When a pair of Al2Se3 monolayers isostructural with α-In2Se3 and stacked as AbBcA (lower, fourfold side down) and BaCcB (upper, fourfold side up) (stacking sequence read from the bottom up, capital letters denote anions) is calculated with LDA (remark: not checked against measurements), the perpendicular distance between facing atomic planes of neighbouring layers is 3.133 Å, the electrostatic potential jump from the vacuum below to the vacuum above is 29.3 mV, the interlayer C-mode frequency (rigid-layer approximation) is 13.7 cm^-1, the rigid-layer breathing mode frequency is 25.6 cm^-1 and the average electrostatic potential at the top-layer atoms relative to the bottom-layer atoms is 25.6 mV.
We ran rev-vdW-DF2 on an ordered monolayer of the amine C12H27N (R-NH2 → RNH2*, R = dodecyl) on bare TiC(100) (4.29 molecules per nm², 2 per cell) (remark: not checked against measurements) and found that its energy change per molecule on reaction of the gas with the uncoated surface (negative if energy is released) is -1.73 eV, its ΔE_rxn per unit area (vs uncoated surface + gas, negative if exothermic) is -7.4 eV/nm² and its surface work function prior to functionalisation is 4.71 eV.
When the gas-phase reaction Hf(OH)3I + H2O → Hf(OH)4 + HI is calculated with r²SCAN-D4//ωB97X-D3(BJ) (remark: the same calculation in ωB97M-V missed its lab check on activation energies; the saddle lies below the separated products), the 298 K activation enthalpy for the singlet channel measured from the separated-reactant asymptote is 7.2 kJ/mol.
We ran r²SCAN on r²SCAN+rVV10 geometries on an O atom (in C4H10O2Si; bonded to C and Si; accepting an H bond from O; one of 2 alike) of the adsorbed product of the step O-H* + O-Si(OEt)3* → (O)2Si(OEt)2* + EtOH (earlier: Si(OEt)4 binds at O-H and loses OEt as EtOH) on hydroxylated α-Al2O3(0001), with 15.3 bridging OH per nm² (coverage 0.73 per nm²) (remark: the product may have lower forms) and found that its ground-state q_Bader(O) is -1.39 e, its atoms-in-molecules (AIM) charge on O with the core vacancy present and its charge counted is -0.79 e, its change in adsorbate Bader electron population from the ground state to the core-hole state (overestimates electron transfer) is 0.15 and its peak-to-peak variation of the initial-state oxygen 1s shift among like atoms is 0.05 eV.